Computed values

scandium bismuth oxide Sc3BiO6 (No. 146); GGA-PBE; calculated direct band gap 3.087 eV
GaP (R-3m); r²SCAN; calculated direct band gap 1.499 eV; vs measured: GaP (F-43m): smallest direct gap 2.74 eV (approximate)
Ba2Cs2Cl5Br (No. 65), constrained to the Cs2Pb2Cl5Br lattice; HSE06@PBE; calculated direct band gap 5.790 eV
Ge3Si3N8 (No. 9), +1.5% shear deformation between [010] and [001]; GGA-PBEsol; calculated direct band gap 3.382 eV
t-tellurium; r²SCAN+D3(BJ); calculated direct band gap 0.318 eV; vs measured: band gap 0.33 eV (298 K)
Al2CTe (No. 160), +3% shear deformation between [1-100] and [0001]; HSE06; calculated direct band gap 1.090 eV
NaLiTaNbO6 (R3); GGA-PBE; calculated direct band gap 4.214 eV
lead lanthanum zirconium oxide PbLa2ZrO6 (No. 121); GGA-PBE; calculated direct band gap 1.254 eV
B6N5P (No. 155); PBE0@PBE; calculated direct band gap 3.463 eV
cesium calcium tribromide (No. 194); LDA; calculated direct band gap 3.967 eV
ScIn2GaO6 (R3); r²SCAN; calculated direct band gap 3.255 eV
scandium aluminum nitride ScAlN2 (No. 123); GGA-PBE; calculated direct band gap 0.760 eV